ScSbSe(110) surface (space group P4/nmm, tetragonal), film thickness 10.7 Å | r2SCAN+rVV10 | electronic DOS in a window of about ±0.2 eV centered on the Fermi energy 0.434 states/eV per atom
Ti2TaGe6 (space group C222, orthorhombic) | DFT-HSE06 | electronic DOS in a window of about ±0.2 eV centered on the Fermi energy 0.262 states/eV per atom
TaIr8 (space group I4/mmm, tetragonal) | DFT-r2SCAN | electronic DOS in a window of about ±0.2 eV centered on the Fermi energy 0.848 states/eV per atom
TaNiAl2, thin (110)-oriented layer, film thickness ~8 Å, plane indexed on the ordered lattice, Ge replacing the outermost Al atoms | DFT-HSE06 (remark: doubtful) | electronic DOS in a window of about ±0.2 eV centered on the Fermi energy 0.221 states/eV per atom
W2B(101) surface (space group I4/mcm, tetragonal), film thickness 9.0 Å | AM05 | electronic DOS in a window of about ±0.2 eV centered on the Fermi energy 0.603 states/eV per atom
Sc2ZnN(001) surface (space group Cmcm, orthorhombic), film thickness 6.6 Å | DFT-PBEsol | electronic DOS in a window of about ±0.2 eV centered on the Fermi energy 0.871 states/eV per atom
TaCo6Al5(010) surface (space group Cmmm, orthorhombic), film thickness 12.2 Å | DFT-r2SCAN | electronic DOS in a window of about ±0.2 eV centered on the Fermi energy 0.431 states/eV per atom | degree of spin polarisation around EF 42.25 % | maximum site-projected spin moment 1.159 Bohr magnetons
MgAu6Zn5 (space group Immm), (001) surface, 13.1 Å film | r2SCAN+SOC | electronic DOS in a window of about ±0.2 eV centered on the Fermi energy 0.267 states/eV per atom
BaPt2Al2(100) surface (space group P4/nmm, tetragonal), film thickness 11.1 Å | DFT-r2SCAN | electronic DOS in a window of about ±0.2 eV centered on the Fermi energy 0.492 states/eV per atom
LaIrPtSi2(100) surface (space group P4/nmm, tetragonal), film thickness 6.3 Å | N12-SX | electronic DOS in a window of about ±0.2 eV centered on the Fermi energy 0.403 states/eV per atom
Mg4PtCu(100) surface (space group I422, tetragonal), film thickness 6.4 Å | optB88-vdW (remark: doubtful) | electronic DOS in a window of about ±0.2 eV centered on the Fermi energy 0.369 states/eV per atom
Cu2Te (space group Cmcm, orthorhombic) | DFT (LDA) | electronic DOS in a window of about ±0.2 eV centered on the Fermi energy 0.415 states/eV per atom
Ti3Ir2NiInAl2 (space group Amm2) | DFT-PBEsol | electronic DOS in a window of about ±0.2 eV centered on the Fermi energy 0.384 states/eV per atom | G_Hill 85.44 GPa | polycrystalline Young's modulus (Hill) 220.6 GPa | Poisson's ratio νH in the Hill approximation 0.291 | longitudinal sound speed in the polycrystalline material 5.597 km/s | shear sound speed (polycrystalline) 3.038 km/s
Fe4Ni3(11-20) surface (space group R3m, rhombohedral), film thickness 3.7 Å | DFT-PBEsol | electronic DOS in a window of about ±0.2 eV centered on the Fermi energy 1.087 states/eV per atom | degree of spin polarisation around EF -60.98 % | maximum site-projected spin moment 2.933 Bohr magnetons
Y3CTe (space group Cmcm), (110) surface, 14.6 Å film | DFT-PBEsol | electronic DOS in a window of about ±0.2 eV centered on the Fermi energy 0.855 states/eV per atom
Co2NiAl(11-20) surface (space group R3m, rhombohedral), film thickness 5.1 Å | DFT-PBEsol | electronic DOS in a window of about ±0.2 eV centered on the Fermi energy 1.078 states/eV per atom | degree of spin polarisation around EF -62.72 % | maximum site-projected spin moment 1.864 Bohr magnetons
Ca6AgGa5(010) surface (space group Cmmm, orthorhombic), film thickness 23.0 Å | DFT-HSE06 | electronic DOS in a window of about ±0.2 eV centered on the Fermi energy 0.481 states/eV per atom
HfPtNiIn(110) surface (space group F-43m, cubic), film thickness 11.3 Å | DFT (LDA) | electronic DOS in a window of about ±0.2 eV centered on the Fermi energy 0.596 states/eV per atom
ZrTiCoPd, thin (110)-oriented layer, film thickness ~8 Å, plane indexed on the ordered lattice, Ni replacing the outermost Co atoms | DFT-HSE06 | electronic DOS in a window of about ±0.2 eV centered on the Fermi energy 0.621 states/eV per atom
HfNbTi3C5 (space group I4mm), (110) surface, 6.6 Å film | DFT-PBEsol | electronic DOS in a window of about ±0.2 eV centered on the Fermi energy 0.182 states/eV per atom
MgW4Ir5(110) surface (space group P4/mmm, tetragonal), film thickness 3.9 Å | rev-vdW-DF2 | electronic DOS in a window of about ±0.2 eV centered on the Fermi energy 0.918 states/eV per atom
Nb3In(110) surface (space group P4/mmm, tetragonal), film thickness 7.2 Å | DFT-HSE06 | electronic DOS in a window of about ±0.2 eV centered on the Fermi energy 0.695 states/eV per atom
BaMg2AuZn(100) surface (space group I4mm, tetragonal), film thickness 6.7 Å | DFT-HSE06 (remark: doubtful) | electronic DOS in a window of about ±0.2 eV centered on the Fermi energy 0.623 states/eV per atom
NbMoSe3Te (space group Pmn21, orthorhombic), 2D sheet, thickness of 3 layers | HISS | electronic DOS in a window of about ±0.2 eV centered on the Fermi energy 0.465 states/eV per atom
YbHg (space group Pm-3m, cubic) | HISS (remark: doubtful) | electronic DOS in a window of about ±0.2 eV centered on the Fermi energy 0.441 states/eV per atom | mean carrier speed at the Fermi energy 9.067 10⁵ m/s
Ca4Al2N(110) surface (space group I41/amd, tetragonal), film thickness 8.5 Å | DFT-PBEsol | electronic DOS in a window of about ±0.2 eV centered on the Fermi energy 0.466 states/eV per atom
Rh5Pt3 (space group P4/mmm), (110) surface, 3.8 Å film | DFT-HSE06 | electronic DOS in a window of about ±0.2 eV centered on the Fermi energy 0.995 states/eV per atom
Zr3RhN, thin (110)-oriented layer, film thickness ~9 Å, plane indexed on the ordered lattice, Hf replacing the outermost Zr atoms | MS0 | electronic DOS in a window of about ±0.2 eV centered on the Fermi energy 0.777 states/eV per atom
YbCu2Si2(100) surface (space group I4/mmm, tetragonal), film thickness 3.9 Å | r2SCAN+SOC (remark: doubtful) | electronic DOS in a window of about ±0.2 eV centered on the Fermi energy 2.264 states/eV per atom
Mg4Co(001) surface (space group C2/c, monoclinic), film thickness 11.7 Å | DFT (LDA) | electronic DOS in a window of about ±0.2 eV centered on the Fermi energy 0.608 states/eV per atom | degree of spin polarisation around EF -21.48 % | maximum site-projected spin moment 0.821 Bohr magnetons
BaRh2In(10-10) surface (space group P63/mmc, hexagonal), film thickness 8.0 Å | r2SCAN+D3(BJ)-ATM | electronic DOS in a window of about ±0.2 eV centered on the Fermi energy 0.820 states/eV per atom
ScTiP(001) surface (space group P4/nmm, tetragonal), film thickness 14.1 Å | v2-sregTM | electronic DOS in a window of about ±0.2 eV centered on the Fermi energy 0.803 states/eV per atom